r2SCAN+rVV10 predicts that Pd (111) (Fm-3m) on Sr₃P₂O₈ (0001) (R-3m) has a shortest interatomic distance across the interface of 2.78 Å and an interface dipole of 2.36 eV. r2SCAN+rVV10 gives C (0001) (P6₃/mmc) on Te₃SeO₈ (001) (P-1) a shortest interatomic distance across the interface of 3.11 Å and an interface dipole of -0.128 eV. r2SCAN+rVV10 gives CoPt (100) (P4/mmm) on PtO₂ (100) (Pnnm) a shortest interatomic distance across the interface of 1.81 Å and an interface dipole of -2.56 eV. r2SCAN+rVV10 gives SrCuAs (10-10) (P6₃/mmc) on Si (100) (Fd-3m) a shortest interatomic distance across the interface of 2.30 Å and an interface dipole of -1.15 eV.